Within the study of doping limits (r2SCAN+rVV10, against HSE06's band edges), SnCa3Se4 [P4/mmm] is found to have an upper limit of the Fermi level under n-type doping, measured down from the CBM of 0.50 eV and a lowest Fermi level attainable by p-type doping, referenced to the VBM of -1.07 eV.
Within the study of doping limits (r2SCAN, against HSE06's band edges), LiNbO3 (LN) [Pnma] is found to have an upper limit of the Fermi level under n-type doping, measured down from the CBM of -0.10 eV.
Within the study of doping limits (r2SCAN+rVV10, against HSE06's band edges), cubic Sn2K2O3 is found to have an upper limit of the Fermi level under n-type doping, measured down from the CBM of 0.13 eV, a lowest Fermi level attainable by p-type doping, referenced to the VBM of -1.20 eV and a lower of the two doping limits, each measured into the gap from its band edge of -1.20 eV.
Within the study of doping limits (r2SCAN, against HSE06's band edges), CdLiNaO2 [C2/m] is found to have an upper limit of the Fermi level under n-type doping, measured down from the CBM of 0.319 eV and a lowest Fermi level attainable by p-type doping, referenced to the VBM of 0.67 eV.
Sb3AsTe6 [Cm] was studied in the study of doping limits (r2SCAN+rVV10, against HSE06's band edges), where its upper limit of the Fermi level under n-type doping, measured down from the CBM equals 0.32 eV.
Within the study of doping limits (r2SCAN, against HSE06's band edges), ordered Hg0.2Zn0.8Te [R3m] is found to have an upper limit of the Fermi level under n-type doping, measured down from the CBM of 0.49 eV and a lowest Fermi level attainable by p-type doping, referenced to the VBM of -0.52 eV.
SnAgLa3Se7 [P63] was studied in the study of doping limits (r2SCAN+rVV10, against HSE06's band edges), where its upper limit of the Fermi level under n-type doping, measured down from the CBM equals 0.635 eV.
Within the study of doping limits (r2SCAN, against HSE06's band edges), PbZrS3 [Pnma] is found to have an upper limit of the Fermi level under n-type doping, measured down from the CBM of -0.16 eV, a lowest Fermi level attainable by p-type doping, referenced to the VBM of 0.39 eV and a larger of the n-type and p-type doping limits of 0.39 eV.
Within the study of doping limits (r2SCAN, against HSE06's band edges), Cs3BS3 [P21/c] is found to have an upper limit of the Fermi level under n-type doping, measured down from the CBM of 0.639 eV and a lowest Fermi level attainable by p-type doping, referenced to the VBM of -0.03 eV.
RhSbSe [P213] was studied in the study of doping limits (r2SCAN+rVV10, against HSE06's band edges), where its upper limit of the Fermi level under n-type doping, measured down from the CBM equals -0.74 eV, its lowest Fermi level attainable by p-type doping, referenced to the VBM equals -0.19 eV and its larger of the n-type and p-type doping limits equals -0.19 eV.
CaTe2O5 [P21/c] was studied in the study of doping limits (r2SCAN, against HSE06's band edges), where its upper limit of the Fermi level under n-type doping, measured down from the CBM equals 1.15 eV and its lowest Fermi level attainable by p-type doping, referenced to the VBM equals 1.37 eV.
Mg4Te3Se [P-4m2] was studied in the study of doping limits (r2SCAN+rVV10, against HSE06's band edges), where its upper limit of the Fermi level under n-type doping, measured down from the CBM equals -0.35 eV, its lowest Fermi level attainable by p-type doping, referenced to the VBM equals 0.33 eV and its lower of the two doping limits, each measured into the gap from its band edge equals -0.35 eV.